SevenNet-l3i5 (machine-learned potential) predicts that La$_4$Y$_4$Bi$_3$Sb (I4mm) has a bulk modulus of 54 GPa.

DFT-PBEsol predicts that the (010) surface of Sc2Pt4AlSi (Amm2) (5.3 Å film) has a workfunction of 4.15 eV.

r2SCAN+D3(BJ) gives the (1 1 0) face of V$_5$Al$_4$ (I4/mmm) (12.2 Å film) a workfunction of 4.66 eV.

mBEEF gives Sn$_\text{Zn}$ in Ca$_2$Mg$_3$Zn (R-3m) (1 in 4) an electronic density of states near the Fermi level (within about 0.4 eV) of 0.569 states/eV per atom.